DFT results

WCl adsorbed on (112)-oriented, Si-terminated tetragonal WSi2 after prior adsorption of 14.5 O atoms/nm², supercell area of 1.24 nm²; rev-vdW-DF2 (remark: this method missed its lab check on clean surfaces; the surface itself rearranges; the layer rearranges into a higher form than its reference, and a lower one may exist; the layer has a lower arrangement that the search missed; may include a further rebuilding of the surface); formation energy (against W(s), HCl(g) and H2(g)) 0.21 eV; change in adsorption energy from the clean surface (positive if weaker) 1.25 eV
an extra Ar atom in amorphous TiSi, mean over cells, most stable site half filled in equilibrium with ideal Ar gas; RPBE on rescaled r2SCAN geometries (remark: not checked against measurements; a site's energy may be too low, if the glass itself settled; a most stable site has a host atom moved to another place, and a lower one may have been missed; a learned potential made the glass); log10 of the gas pressure in bar (25 °C) 81.4; log10 of the gas pressure in bar (100 °C) 66.4; log10 of the gas pressure in bar (400 °C) 39.7
(110) face of zinc-blende ZnS covered with one H2S per outermost zinc atom, with one in three molecules dissociated into SH and H, band of the wag of SH2 bonded to Zn (the lower in wavenumber of 2 such; 2 modes per cell) at the reacting site before the step S-H* + SiMe3(NMe2) → S-SiMe3* + HNMe2, 1.2 nm² surface cell; r2SCAN+rVV10; harmonic wavenumber (intensity-weighted mean) 521 cm-1; harmonic wavenumber with D in place of H 378 cm-1
amorphous gallium-zinc oxide (2:1 Ga:Zn), O atom (neighbours Ga at 1.87 Å (which has 4 O), Ga at 1.87 Å (4 O), Ga at 2.07 Å (3 O); 3.14 Å from the defect) at an O vacancy (charge 0; the missing O was bonded to 3 Ga; nearest metals Ga at 1.4 Å, Ga at 1.5 Å, Ga at 2.8 Å, Ga at 3.4 Å and Ga at 3.6 Å); r2SCAN with half a core hole (remark: such values missed their lab check; a learned potential made the glass; includes a lasting rearrangement of the glass); shift of the onset of the O K-edge absorption (relative to the same atom without the defect) -0.76 eV; shift of the centroid of the O K-edge absorption (relative to the same atom without the defect) -0.15 eV